DFT results

When NiIrZr (space group P2_1/m) is calculated with r2SCAN meta-GGA, the volume is 15.9 Å³/atom.
We ran EV93 on the (0001) surface of Sn3Ni2 (space group R-3c) (10.9 Å thick) and found that its theoretical band gap is 0.00 eV.
When an atomically thin sheet of ordered HfS1.75Se0.25 (space group Cm) (2 layers thick) is calculated with r2SCAN+D3(BJ), the theoretical band gap is 1.37 eV.
We ran MACE-MPA-0 (machine-learned potential) on Ga2InBaGe (space group C2) (remark: doubtful: it relaxed to a cell whose proportions differ from the given one's by over 8%) and found that its shear modulus (Hill average) is 14.19 GPa, its Young's modulus (Hill average) is 38.18 GPa, its Poisson's ratio (Hill average) is 0.346, its longitudinal speed of sound in a polycrystal is 3.161 km/s, its transverse speed of sound in a polycrystal is 1.535 km/s and its elastic Debye temperature is 174.2 K.
We ran HISS on Al3B4N6As (space group R3m) and found that its density of states within about 0.4 eV of the Fermi level is 0.040 states/eV per atom.
In experiments on Ag (fcc, Fm-3m), the work function is 4.26 eV. We ran r2SCAN meta-GGA on the (10-11) surface of hcp metallic silver (10.9 Å thick) and found that its work function is 4.24 eV.
Experimentally, HgS (phase not stated) has an ionisation energy of 5.9 eV (photoelectric threshold). When the (110) surface of mercury(II) sulfide (HgS) (space group P4_2/mnm) (12.7 Å thick) is calculated with HSEsol+SOC, the ionization potential is 6.27 eV.
We ran r2SCAN+rVV10 on Ni3Fe2Mn (space group C2/m) and found that its magnetic moment is 1.93 μB/atom.
We ran DFT-LDA on Ni3Nb2Si Laves phase and found that its density of states within about 0.4 eV of the Fermi level is 1.281 states/eV per atom.
When a neutral He interstitial in MnPd3 (space group P63/mmc) (24-atom cell, Pd-rich) is calculated with GGA-PBEsol, the formation energy is 3.64 eV.
When Nb16Y2C9 (space group R3m) (distant pair) is calculated with HSE06 hybrid DFT (remark: doubtful: it includes the strain energy of another functional's geometry), the interaction energy of the pair (negative for attraction) is -0.200 eV.
When PdY2Ca (space group P4/mmm) is calculated with GGA-PBEsol (remark: without LO-TO splitting), the highest zone-center phonon is 156 cm-1.
We ran MACE-MPA-0 (machine-learned potential) on a neutral missing iridium atom in AlCoIrHf (space group F-43m) (32-atom simulation cell, with respect to the elemental phases) and found that its formation energy is 2.03 eV.
When a neutral tin antisite on the niobium site in Sn2NbS6 (space group R-3) (36-atom simulation cell, with respect to the elemental phases) is calculated with HSE06+D3(BJ) (remark: doubtful: it includes the strain energy of another functional's geometry), the formation energy is 1.29 eV.
We ran HSE06 hybrid DFT on a cadmium-for-titanium substitution in A15 PtTi3 (16.7% Cd doping) and found that its density of states within about 0.4 eV of the Fermi level is 0.732 states/eV per atom.
When the (100) surface of K3H2F (space group Immm) (9.7 Å thick) is calculated with HISS, the theoretical band gap is 3.85 eV.
When a neutral Mn vacancy in YMnRuC2 (space group I-4m2) (25-atom cell, from the pure elements) is calculated with GAM (remark: doubtful: it includes the strain energy of another functional's geometry), the formation energy is 0.35 eV.
When InRu4Hf3 (space group C2/m) is calculated with r2SCAN+SOC, the theoretical band gap is 0.00 eV.
When a hydrogen-for-oxygen substitution in LiNbO3-type magnesium titanium trioxide (1/24 substitution) is calculated with vdW-DF-C09, the net spin moment of the cell is 1 μB and the largest spin moment on one atom is 0.660 μB.
We ran DFT-LDA on the (10-10) surface of NiZn2Al6 (space group P-62m) (11.9 Å film) and found that its work function is 4.34 eV.
We ran AM05 on a neutral missing sulfur atom in Al2Cs2P2S (space group C2/m) (35-atom simulation cell, with respect to the elemental phases) (remark: doubtful: it includes the strain energy of another functional's geometry) and found that its formation energy is 3.33 eV.
We ran DFT-LDA on an indium-for-chromium substitution in MnCrO4 (space group Cmcm) (1/6 substitution) (remark: not the ground state) and found that its net spin moment of the cell is 27 μB and its largest spin moment on one atom is 4.059 μB.
When TaMn4Al3 (space group P4/mmm) is calculated with GGA-PBEsol, the magnetic moment is 0.69 μB/atom.
When Cs4IrS4 (space group C2/m) is calculated with HSE06 hybrid DFT (remark: not the ground state), the theoretical band gap is 0.91 eV.